First-principles data

At the PBEsol level, the (010) orthorhombic Fe5Co surface in Cmmm (12.0 Å thin film) shows a net spin moment of 2.36 μ_B/atom.
According to PBEsol, the (010) orthorhombic CoFe surface in Cmme (4.0 Å thin film) has a net spin moment of 2.24 μ_B/atom.
At the PBEsol level, the (100) tetragonal VNbO4 surface in I-4m2 (3.9 Å thin film) shows a net spin moment of 0.28 μ_B/atom.
At the PBEsol level, the (100) surface of RuCoSi2 in P21 (13.7 Å film) shows a net spin moment of 0.07 μ_B/atom.
According to PBEsol, tetragonal YMnAl in P4/nmm has a net spin moment of 0.79 μ_B/atom.
At the PBE level, the (11-20) surface of FePtNi2 in P-6m2 (6.6 Å film) shows a net spin moment of 1.16 μ_B/atom.
According to PBEsol, the (101) tetragonal KFe2As2 surface in I4/mmm (7.1 Å thin film) has a net spin moment of 0.63 μ_B/atom.
According to LDA, the (0001) hcp Ni surface in P6_3/mmc (4.1 Å thin film) has a net spin moment of 0.64 μ_B/atom.
According to PBE+D2, rhombohedral NbV2MoO6 in R3 (remark: doubtful) has a net spin moment of 0.28 μ_B/atom.
According to vdW-DF-C09, trigonal RuCo2 in P-3m1 has a net spin moment of 0.91 μ_B/atom.
According to r2SCAN, Co3Ru in Pm-3m has a net spin moment of 1.74 μ_B/atom.
According to PBEsol, the (010) marcasite FeTe2 surface (9.2 Å thin film) has a net spin moment of 0.31 μ_B/atom.
At the HSEsol level, the (11-20) O3-type NaCrS2 surface (3.5 Å thin film) shows a net spin moment of 0.75 μ_B/atom.
According to PBE+U, the (110) monoclinic Mn2V2O7 surface in C2/m (15.0 Å thin film) has a net spin moment of 0.91 μ_B/atom.
At the PBE level, the (100) tetragonal BaMnGe surface in P4/nmm (7.9 Å thin film) (remark: doubtful: this method may have relaxed the cell to another structure than the given one) shows a net spin moment of 0.63 μ_B/atom.
According to RPBE, trigonal CrFe2 in P-3m1 has a net spin moment of 1.23 μ_B/atom.